## Ni2FeO4 (space group Fd-3m, no. 227)
PBEsol results
remark: doubtful: two programs disagree under PBEsol
density of states within about 0.4 eV of the Fermi level: 0.486 states/eV per atom

## La4NP2Sb (space group Cmcm, no. 63)
PBEsol results
formation energy: -1.40 eV/atom

## AlGa5Mg6 (space group Immm, no. 71), neutral gallium vacancy (V_Ga) (site 3 of 3), pure-element reservoirs, 36-atom supercell
MACE-MPA-0 (machine-learned potential) results
formation energy: 0.69 eV

## IrV3Zr2(10-10) slab (space group P6_3/mmc, no. 194), 4.4 Å thick
HSE12s results
remark: doubtful: it includes the strain energy of another functional's geometry
surface energy: 2.31 J/m2

## CrB-type ScSi, gold replacing scandium (Au_Sc), 1/14 substitution
r²SCAN+rVV10 results
remark: doubtful: it includes the strain energy of another functional's geometry
substitution energy: 2.55 eV

## MgCa3O4 (space group Pmmm, no. 47), zinc replacing magnesium (Zn_Mg), 1/4 substitution
HSE06 results
calculated widest gap near the Fermi level: 5.200 eV
calculated gap between filled and empty levels: 5.200 eV

## Cd2Zn3S3Se2 (space group R3m), (11-20) surface, 6.0 Å film
PBEsol results
electron affinity: 3.94 eV

## Fe2Co3Ni2 (space group C2/m), (100) surface, 3.8 Å film
TM results
magnetic moment: 1.83 μB/atom

## Mg2Ag2Ga2Se5I (space group Cm), middle pair
PET-OMat-S (machine-learned potential) results
interaction energy of the pair (negative for attraction): -0.216 eV

## HgGa2Se3Te (space group P1), neutral Ga vacancy (site 2 of 2), 35-atom cell
LDA results
net spin moment of the cell: 1 μB
largest spin moment on one atom: 0.448 μB

## PbB2Se4 (space group I422), (100) surface, 7.4 Å film
HISS+SOC results
calculated smallest direct gap: 2.145 eV

## Ag5Zr (space group P4/mmm, no. 123)
HSE06 results
density of states within about 0.4 eV of the Fermi level: 0.441 states/eV per atom